Computed values

We ran HISS on a Ge vacancy near the SiO2/Si0.75Ge0.25(110) interface (Si0.75Ge0.25 strained to Si) (4.6 Å into the Si0.75Ge0.25 from interface 2, site bonded to 4 Si) (remark: one site in one model; one charge is only metastable; a nearby site is lower; a lower state of another sort isn't counted; includes a wider rearrangement of the stack; the carrier is trapped on other atoms nearby; its rebonding leaves an atom further out short of a bond; the same calculation in HSE06 missed its lab check) and found that its 0/-1 CTL relative to the Si0.75Ge0.25 VBM is 2.11 eV and its -1/-2 CTL relative to the Si0.75Ge0.25 VBM is -1.02 eV.